Computed values

| formula | system | functional | remark | ΔBE(Y 3d5/2) vs. the substrate peak [eV] | initial-state component of the Y 3d5/2 binding energy shift with respect to the substrate line [eV] | relaxation contribution to the Y 3d5/2 chemical shift with respect to the substrate peak [eV] |
|---|---|---|---|---|---|---|
| bare (111) surface of cubic bixbyite Y2O3 | surface Y atom (bonded to 5 O, and to O of the adsorbate; 0.8 Å below the adsorbate-free surface's top heavy atom; one of 2 alike) beside reacted EtOH (split into C2H5O (on Y) and H (on O)), coverage 0.52 per nm² | r²SCAN ΔSCF on r²SCAN+rVV10 geometries | its lab check passed, but had no case like this; other products may be lower; less sure for a transition metal in a compound | 0.30 | 0.14 | 0.16 |